Sn7Ge3PbSi (space group P3m1), at 1.5 GPa by r²SCAN+SOC => atomic volume 30.3 A^3/atom